Crystal; Symmetry; System; Functional; Result
V6Al2C; Immm; -; DFT-PBEsol; "lowest optical-branch frequency at the BZ center (negative for an imaginary mode) 79.95 cm⁻¹; electron-phonon coupling strength λ 0.308; electronic mean free path ℓ at 300 K 3.834 nm"
alpha-dilithium oxide; -; +1.5% uniaxial strain along [111]; DFT-PBEsol; "lowest optical-branch frequency at the BZ center (negative for an imaginary mode) 424.1 cm⁻¹; average κ_L at 300 K 19.25 W/m·K"